{"compound": "GdH3", "space_group": "P63/mmc", "system": "+2% biaxial strain in the (0001) plane", "method": "mBEEF", "N(E) within ~0.2 eV of E_F [states/eV per atom]": 0.016, "largest atomic spin magnetic moment [Bohr magnetons]": 6.846, "strain energy per atom [meV per atom]": 4.963, "average in-plane stress (tensile positive) [GPa]": 4.047}
{"compound": "orthorhombic W3CrB4", "space_group": "Imm2", "system": "uniaxial strain ∥ [100]: -0.75%", "method": "DFT (PBEsol)", "N(E) within ~0.2 eV of E_F [states/eV per atom]": 0.432, "strain energy per atom [meV per atom]": 0.852, "σ_uniaxial (tensile > 0) [GPa]": -3.489}
{"compound": "tetragonal Ce2Co2SnGeH2", "space_group": "P4mm", "method": "DFT (PBEsol)", "N(E) within ~0.2 eV of E_F [states/eV per atom]": 1.884}
{"compound": "orthorhombic Cr2Ir", "space_group": "Cmcm", "system": "+3% (001) biaxial strain, out-of-plane dimension fixed", "method": "DFT (PBEsol)", "remark": "doubtful: the average over energy may be far from the value at the Fermi level itself, and can even change the other way", "N(E) within ~0.2 eV of E_F [states/eV per atom]": 1.193}
{"compound": "tetragonal Zr2IrNi3Si4", "space_group": "P-4m2", "system": "(001) biaxial strain, ε = +1%", "method": "DFT (PBEsol)", "N(E) within ~0.2 eV of E_F [states/eV per atom]": 0.387}
{"compound": "orthorhombic LiCdBi", "space_group": "Cmcm", "method": "r2SCAN+rVV10", "N(E) within ~0.2 eV of E_F [states/eV per atom]": 0.392}
{"compound": "hexagonal Mn2InN", "space_group": "P6_3/mmc", "method": "PBEsol+SOC", "remark": "not the ground state", "N(E) within ~0.2 eV of E_F [states/eV per atom]": 0.876, "largest atomic spin magnetic moment [Bohr magnetons]": 1.711, "maximum absolute m_orb over all atomic sites [Bohr magnetons]": 0.005}
{"compound": "tetragonal RhPtAl2", "space_group": "P4/mmm", "method": "vdW-DF", "N(E) within ~0.2 eV of E_F [states/eV per atom]": 0.326, "mean Fermi speed [10⁵ m/s]": 7.106}
{"compound": "tetragonal VCo2Pt", "space_group": "P4/mmm", "method": "optB86b-vdW+SOC", "remark": "doubtful", "N(E) within ~0.2 eV of E_F [states/eV per atom]": 0.669, "largest atomic spin magnetic moment [Bohr magnetons]": 0.749, "maximum absolute m_orb over all atomic sites [Bohr magnetons]": 0.034}
{"compound": "tetragonal MnNi2InN", "space_group": "P4/mmm", "method": "BLYP", "remark": "doubtful: the run may have ended in a false, metastable or unconverged electronic or spin state", "N(E) within ~0.2 eV of E_F [states/eV per atom]": 0.592, "spin polarization near the Fermi level [%]": 37.25, "largest atomic spin magnetic moment [Bohr magnetons]": 1.373}
{"compound": "tetragonal CuCoSe2", "space_group": "P-4m2", "system": "at the lattice parameters of MnCoSe2", "method": "r2SCAN+SOC", "N(E) within ~0.2 eV of E_F [states/eV per atom]": 0.883, "largest atomic spin magnetic moment [Bohr magnetons]": 2.188, "maximum absolute m_orb over all atomic sites [Bohr magnetons]": 0.160}
{"compound": "rhombohedral BaIrRh2In4", "space_group": "R-3m", "system": "(11-20) biaxial strain, ε = +1.5%", "method": "optB88-vdW", "N(E) within ~0.2 eV of E_F [states/eV per atom]": 0.536}
{"compound": "tetragonal CoFeAs", "space_group": "P4/nmm", "method": "DFT (r2SCAN)", "N(E) within ~0.2 eV of E_F [states/eV per atom]": 0.711, "spin polarization near the Fermi level [%]": -48.41, "largest atomic spin magnetic moment [Bohr magnetons]": 2.670}
{"compound": "rhombohedral dinickel trisulfide", "space_group": "R-3", "method": "vdW-DF3-opt1", "N(E) within ~0.2 eV of E_F [states/eV per atom]": 0.636}
{"compound": "tetragonal Ru2Al3", "space_group": "I4/mmm", "system": "(001) biaxial strain, ε = -1%", "method": "revTPSS", "N(E) within ~0.2 eV of E_F [states/eV per atom]": 0.269}
{"compound": "orthorhombic ordered Si2.5Ge0.5C2", "space_group": "Imm2", "system": "uniaxial strain ∥ [100]: -2%", "method": "DFT (PBEsol)", "N(E) within ~0.2 eV of E_F [states/eV per atom]": 0.096, "strain energy per atom [meV per atom]": 4.456, "σ_uniaxial (tensile > 0) [GPa]": -6.514}
{"compound": "cubic Nb2MoRu", "space_group": "Fm-3m", "method": "SOGGA11", "N(E) within ~0.2 eV of E_F [states/eV per atom]": 0.562, "VRH shear modulus G [GPa]": 88.10, "aggregate Young's modulus Y (VRH) [GPa]": 232.8, "c11 [GPa]": 410.7, "c12 [GPa]": 119.5, "c44 [GPa]": 62.17}
{"compound": "rhombohedral Co4ZnSi3", "space_group": "R3", "system": "(0001) biaxial strain, ε = -2.4%", "method": "DFT (PBEsol)", "N(E) within ~0.2 eV of E_F [states/eV per atom]": 0.772, "spin polarization near the Fermi level [%]": -5.39, "largest atomic spin magnetic moment [Bohr magnetons]": 0.255, "strain energy per atom [meV per atom]": 16.25, "average in-plane stress (tensile positive) [GPa]": -9.594}
{"compound": "trigonal Pt2ZnIn2", "space_group": "P-3m1", "system": "at 8 gigapascals", "method": "rVV10", "N(E) within ~0.2 eV of E_F [states/eV per atom]": 0.295}
{"compound": "cubic plumbic oxide", "space_group": "Fm-3m", "method": "DFT (PBEsol)", "N(E) within ~0.2 eV of E_F [states/eV per atom]": 0.288, "mean Fermi speed [10⁵ m/s]": 2.151}
{"compound": "SnGe", "space_group": "C2/m", "method": "DFT (r2SCAN)", "N(E) within ~0.2 eV of E_F [states/eV per atom]": 0.014}
{"compound": "tetragonal Ta4P5", "space_group": "I4/m", "method": "DFT (PBEsol)", "N(E) within ~0.2 eV of E_F [states/eV per atom]": 0.472}
{"compound": "rhombohedral Sn4C3O", "space_group": "R-3m", "method": "DFT (r2SCAN)", "N(E) within ~0.2 eV of E_F [states/eV per atom]": 0.220}
{"compound": "RhPdAs", "space_group": "P-62m", "system": "-2% uniaxial strain along [0001]", "method": "r2SCAN-L", "N(E) within ~0.2 eV of E_F [states/eV per atom]": 0.287}